Computed values

Crystal & Symmetry & Functional & Result \\
\hline
trigonal LiMnSe2 & P-3m1, No. 164 & r²SCAN & bulk modulus B0 49 GPa \\
trigonal ScInP2 & P3m1, No. 156 & r2SCAN+rVV10 & net spin moment 0.0 μB per atom \\
Ac2MgHfTe6 & P21/c & r2SCAN+rVV10 & computed band gap 1.1 eV \\
dehydroxylated pyrophyllite (Al2Si4O11) & P-1, No. 2 & r2SCAN+U+rVV10 & D_calc 2.62 g/cm3 \\
monoclinic K3SbO(010) slab & Cm, No. 8 & r2SCAN+rVV10 & surface formation energy 0.4 J/m² \\
trigonal Cs3FeMo2(SO4)6 & P-3, No. 147 & r2SCAN+U & D_calc 3.58 g/cm3; formation energy with respect to competing phases 0 meV atom⁻¹ \\
Co8Ga7Ge5 & P3m1 & r²SCAN & volume per atom 13 Å^3/atom \\
orthorhombic Sc4Bi3Te & Cmmm, No. 65 & r2SCAN+rVV10 & shear modulus G 40 GPa; Young's modulus 99 GPa \\
monoclinic Cu16Zn8ThGe7S32 & Cm, No. 8 & B3LYP & net spin moment 0.0 μB per atom \\
Ca3Ga3SbSi2O14 & P321 & r²SCAN & volume per atom 12 Å^3/atom \\
rhombohedral ferric selenate & R-3, No. 148 & r2SCAN+U & D_calc 3.69 g/cm3; formation energy with respect to competing phases -50 meV atom⁻¹ \\
triclinic Hg6Cd11SnSe6S12 & P1, No. 1 & r2SCAN+rVV10 & E_f -0.5 eV/atom \\
monoclinic CuMgGaSe3(13-3) slab & Cc, No. 9 & r2SCAN+rVV10 & surface formation energy 0.6 J/m² \\
tetragonal Mg4Co2Rh5P6 & I4/mmm, No. 139 & r²SCAN & shear modulus G 90 GPa; Young's modulus 229 GPa \\
hexagonal scandium monobismuthide & P6_3/mmc, No. 194 & r2SCAN+rVV10 & volume per atom 27 Å^3/atom \\
triclinic Lu2MnRhO6 & P-1, No. 2 & HSE & highest magnetic moment on any atom 3.30 μB; μ_0M_s 0.00 T; magnetic energy difference ΔE = E_other − EFM (lowest-energy other order) -3 meV per magnetic atom \\